In–N bond oxidation in In(OH)$_2$(H$_2$O)-NH$_2$ (InN cluster model) by aqueous H$_2$O$_2$, 3 additional explicit water molecules, 1 M etchant, stepwise oxidation / PBE0-D3(BJ)/SMD//B3LYP-D4 (remark: this method missed its lab check; includes the metal's uptake of water; the metal may hold too few waters) / Gibbs energy of the first transition state relative to the separated reactants (In-O forms and H transfer, 25 °C): 20.2 kJ/mol
Si-F hydrolysis of Si(SiH$_3$)$_3$-F by H2O (halogen-etched Si cluster model, aqueous), 6 additional explicit water molecules, pure water, associative mechanism / ωB97M-V/C-PCM//B3LYP-D4 (remark: this method missed its lab check; in ωB97M-V/SMD it lies below a neighboring minimum, so is no barrier from that side) / Gibbs energy of the first transition state relative to the separated reactants (Si-O forms and H transfer, 25 °C): 62.5 kJ/mol
aqueous Ge-O scission with HF$_2$⁻ as the etching species (Ge(OH)F$_2$-OGe(OH)$_3$ cluster for GeO$_2$), associative attack at 1 molar etchant, with 3 more water molecules included explicitly / LC-ωPBE-D3(BJ)/SMD//B3LYP-D4 (remark: this method missed its lab check; no saddle was found, so a constrained structure stands in for it) / Gibbs energy of the first transition state relative to the separated reactants (Ge-O forms, 25 °C): 14.8 kJ/mol
the aqueous cleavage of the Sn-O bond of Sn(OH)F2-OSn(OH)3 (a cluster model of SnO2) by HF with H3O⁺, 3 further explicit waters, etchant at 1 mol/L, its parts already together, a path on which the metal first binds the new group / ωB97M-V/SMD//B3LYP-D4 (remark: this method missed its lab check; the vibrations don't confirm a saddle; includes the metal's uptake of water; the metal may hold too few waters; forms with a further bridge, which can be much lower, were left out) / Gibbs energy of the first transition state relative to the separated reactants (Sn-F forms and H transfer, 25 °C): -112.0 kJ/mol
aqueous-phase scission of the Si-N linkage of the cluster Si(OH)$_3$-N(SiH$_3$)$_2$ (model for Si3N4) by H$_2$O$_2$, keeping the O-O bond of H$_2$O$_2$ unbroken, associative attack at 1 molar etchant, with 3 more water molecules included explicitly / LC-ωPBE-D3(BJ)/SMD//B3LYP-D4 (remark: this method missed its lab check; in ωB97M-V/SMD it lies below a neighboring minimum, so is no barrier from that side) / Gibbs energy of the first transition state relative to the separated reactants (Si-O forms and H transfer, 25 °C): 75.1 kJ/mol
aqueous-phase F⁻ plus NH$_4$⁺ step cleaving the Ge-Ge bond of Ge(GeH$_3$)$_2$(OH)-GeH$_3$ (cluster representation of germanium), extra explicit H2O: 3, etchant: 1 mol/L, preassociated, pathway: direct, no adduct / PBE0-D3(BJ)/SMD//B3LYP-D4 (remark: this method missed its lab check; no saddle was found, so a constrained structure stands in for it) / Gibbs energy of the first transition state relative to the separated reactants (Ge-F forms and Ge-Ge breaks, 25 °C): 122.5 kJ/mol
breaking of the silicon-silicon bond in Si(SiH$_3$)F$_2$-SiH$_3$ (a molecular model of silicon) by the OH⁻ ion in water, associative attack at 1 molar etchant, with 2 more water molecules included explicitly / r2SCAN-D4/SMD//B3LYP-D4 (remark: this method missed its lab check; no saddle was found, so a constrained structure stands in for it; in ωB97M-V/SMD it lies below a neighboring minimum, so is no barrier from that side) / Gibbs energy of the first transition state relative to the separated reactants (Si-O forms, 25 °C): 32.9 kJ/mol
aqueous oxidation of the Ge-Ge bond of Ge(OGeH3)3-GeH3 (a cluster model of germanium under its native oxide) by peracetic acid, 3 additional explicit water molecules, 1 M etchant, stepwise oxidation / LC-ωPBE-D3(BJ)/SMD//B3LYP-D4 (remark: this method missed its lab check; a structure keeps a stray imaginary mode; the vibrations don't confirm a saddle) / Gibbs energy of the first transition state relative to the separated reactants (Ge-O forms and 2 H transfers, 25 °C): 77.1 kJ/mol
Ge-Ge bond oxidation of GeH$_2$(OH)-GeH$_3$ (germanium cluster model) by H$_2$O$_2$ with HCl in aqueous solution, 3 additional explicit water molecules, 1 M preassociated etchant, stepwise oxidation / LC-ωPBE-D3(BJ)/SMD//B3LYP-D4 (remark: this method missed its lab check; no saddle was found, so a constrained structure stands in for it) / Gibbs energy of the first transition state relative to the separated reactants (Ge-O forms, 25 °C): 21.1 kJ/mol
oxidation of the Ge–Si bond in GeH(SiH$_3$)$_2$-SiH$_3$ (a cluster model of SiGe) by aqueous H$_2$O$_2$ in the presence of HF, 3 additional explicit water molecules, 1 M preassociated etchant, stepwise oxidation / ωB97M-V/C-PCM//B3LYP-D4 (remark: this method missed its lab check; no saddle was found, so a constrained structure stands in for it) / Gibbs energy of the first transition state relative to the separated reactants (Si-O forms and H transfer, 25 °C): 120.5 kJ/mol
the aqueous cleavage of the Sn-O bond of Sn(OH)3-OZn(OH)(H2O)2 (a cluster model of an oxide of In, Ga, Zn or Sn, such as IGZO or ITO) by H2O2 (keeping its O-O bond), 3 further explicit waters, etchant at 1 mol/L, a path on which the metal first binds the new group / PBE0-D3(BJ)/SMD//B3LYP-D4 (remark: this method missed its lab check; includes the metal's uptake of water; the metal may hold too few waters; forms with a further bridge, which can be much lower, were left out) / Gibbs energy of the first transition state relative to the separated reactants (Sn-O forms, 25 °C): -58.4 kJ/mol / Gibbs energy of the first intermediate relative to the separated reactants (with the bond whole and a new group other than water on the metal, 25 °C): -81.0 kJ/mol / Gibbs energy of the second transition state relative to the separated reactants (2 H transfers, 25 °C): -61.6 kJ/mol / Gibbs energy of the second intermediate relative to the separated reactants (with the bond whole and a new group other than water on the metal, 25 °C): -91.5 kJ/mol
cleavage of the Sn-O bond of a Sn(CH$_3$)(OH)$_2$-OSn(OH)$_2$CH$_3$ model cluster (tin-oxo resist) by the anion H$_2$PO$_4$⁻ in water, 3 extra explicit H2O, [etchant] = 1 M, incoming ligand coordinates to the metal first / ωB97M-V/C-PCM//B3LYP-D4 (remark: this method missed its lab check; includes the metal's uptake of water; the metal may hold too few waters; forms with a further bridge, which can be much lower, were left out) / Gibbs energy of the first transition state relative to the separated reactants (Sn-O forms, 25 °C): -18.5 kJ/mol / Gibbs energy of the second intermediate relative to the separated reactants (with the bond whole and a new group other than water on the metal, 25 °C): -51.1 kJ/mol / Gibbs energy of the product complex relative to the separated reactants (25 °C): -34.6 kJ/mol
Ge-Si bond oxidation in SiGe (modeled as a Ge(OH)F$_2$-SiH$_3$ cluster) by peracetic acid (PAA) in aqueous solution, 3 additional explicit water molecules, 1 M etchant, stepwise oxidation / ωB97M-V/SMD//B3LYP-D4 (remark: this method missed its lab check; no saddle was found, so a constrained structure stands in for it) / Gibbs energy of the first transition state relative to the separated reactants (Si-O forms, Ge-Si breaks and 2 H transfers, 25 °C): 32.0 kJ/mol
wet-chemical oxidation of silicon by an aqueous HCl/H$_2$O$_2$ mixture as modeled at the Si-Si bond of the SiF$_3$-SiH$_3$ cluster, 3 additional explicit water molecules, 1 M preassociated etchant, stepwise oxidation / r2SCAN-D4/SMD//B3LYP-D4 (remark: this method missed its lab check; in ωB97M-V/SMD it lies below a neighboring minimum, so is no barrier from that side) / Gibbs energy of the first transition state relative to the separated reactants (Si-O forms and H transfer, 25 °C): 34.6 kJ/mol
water-phase oxidation of Si-Si in the silicon model cluster SiH(OH)$_2$-SiH$_3$ by peroxyacetic acid with HF, 3 additional explicit water molecules, 1 M preassociated etchant, stepwise oxidation / ωB97M-V/C-PCM//B3LYP-D4 (remark: this method missed its lab check; in ωB97M-V/SMD it lies below a neighboring minimum, so is no barrier from that side) / Gibbs energy of the first transition state relative to the separated reactants (Si-O forms and H transfer, 25 °C): 64.3 kJ/mol / Gibbs energy of the second transition state relative to the separated reactants (H transfer, 25 °C): 66.6 kJ/mol
the aqueous cleavage of the Ge-O bond of Ge(OGeH3)(OH)2-OGeH3 (a cluster model of GeO2) by H3PO4, 3 further explicit waters, etchant at 1 mol/L, associative path / ωB97M-V/C-PCM//B3LYP-D4 (remark: this method missed its lab check; in ωB97M-V/SMD it lies below a neighboring minimum, so is no barrier from that side) / Gibbs energy of the first transition state relative to the separated reactants (Ge-O forms and H transfer, 25 °C): 12.9 kJ/mol
the aqueous oxidation of the Si-H bond of Si(SiH3)F2-H (a cluster model of silicon) by H2SO5, 3 further explicit waters, etchant at 1 mol/L, its parts already together, multistep oxidation / r2SCAN-D4/SMD//B3LYP-D4 (remark: this method missed its lab check; in ωB97M-V/SMD it lies below a neighboring minimum, so is no barrier from that side) / Gibbs energy of the first transition state relative to the separated reactants (Si-O forms and H transfer, 25 °C): 44.8 kJ/mol
HF$_2$⁻-mediated Ge–O bond cleavage in the GeF$_3$-OSi(OH)$_3$ cluster model of germanium silicate in aqueous solution, associative attack at 1 molar etchant, with 3 more water molecules included explicitly / PBE0-D3(BJ)/SMD//B3LYP-D4 (remark: this method missed its lab check; no saddle was found, so a constrained structure stands in for it) / Gibbs energy of the first transition state relative to the separated reactants (Ge-F forms and H transfer, 25 °C): 4.3 kJ/mol
oxidation of the Ge–Si bond in the SiGe cluster model Ge(SiH$_3$)(OH)$_2$-SiH$_3$ by HO$_2$⁻ in water, stepwise oxidation, etchant concentration 1 mol/L, no extra explicit H2O / PBE0-D3(BJ)/SMD//B3LYP-D4 (remark: this method missed its lab check; with so few waters the separated reactants lie too high, so the etchant seems too reactive) / Gibbs energy of the first transition state relative to the separated reactants (Si-O forms, 25 °C): -0.6 kJ/mol
oxidation of the Si–Ge bond in the SiGe cluster model SiF$_3$-Ge(GeH$_3$)$_3$ by HO$_2$⁻ in water, 3 additional explicit water molecules, 1 M etchant, stepwise oxidation / ωB97M-V/SMD//B3LYP-D4 (remark: this method missed its lab check; no saddle was found, so a constrained structure stands in for it) / Gibbs energy of the first transition state relative to the separated reactants (Si-O forms, 25 °C): 24.8 kJ/mol
the aqueous cleavage of the Hf-O bond of Hf(OH)3-OHf(OH)3 (a cluster model of HfO2) by HF2⁻ with NH4⁺, 3 further explicit waters, etchant at 1 mol/L, its parts already together, a path on which the metal first binds the new group / r2SCAN-D4/SMD//B3LYP-D4 (remark: this method missed its lab check; no saddle was found, so a constrained structure stands in for it; includes the metal's uptake of water; the metal may hold too few waters; forms with a further bridge, which can be much lower, were left out) / Gibbs energy of the first transition state relative to the separated reactants (Hf-F forms, 25 °C): -78.9 kJ/mol
Ge–N bond scission in GeF$_3$-NHGe(OH)$_3$ (oxidized Ge nitride surface cluster) by aqueous HF in the presence of H$_3$O⁺, reactants plus 3 explicit H2O, preformed etchant complex conc. 1 M, associative mechanism / r2SCAN-D4/SMD//B3LYP-D4 (remark: this method missed its lab check; in ωB97M-V/SMD it lies below a neighboring minimum, so is no barrier from that side) / Gibbs energy of the first transition state relative to the separated reactants (Ge-O forms, 25 °C): 26.2 kJ/mol
reaction of the F⁻ anion with Ge(OH)F$_2$–SiH$_3$ (model compound for SiGe) that cleaves the Ge–Si linkage in water, associative attack at 1 molar etchant, with 3 more water molecules included explicitly / r2SCAN-D4/SMD//B3LYP-D4 (remark: this method missed its lab check; no saddle was found, so a constrained structure stands in for it) / Gibbs energy of the first transition state relative to the separated reactants (Ge-F forms, 25 °C): 17.0 kJ/mol
combined attack of HF and H$_3$O⁺ on a SiF$_3$-NHCH$_3$ cluster representing SiCN with Si–N bond rupture in aqueous medium, reactants plus 3 explicit H2O, preformed etchant complex conc. 1 M, associative mechanism / DLPNO-CCSD(T)/CBS//B3LYP-D4 plus ωB97M-V/SMD solvation (remark: this method missed its lab check; no saddle was found, so a constrained structure stands in for it; in ωB97M-V/SMD it lies below a neighboring minimum, so is no barrier from that side) / Gibbs energy of the first transition state relative to the separated reactants (Si-O forms, 25 °C): 27.3 kJ/mol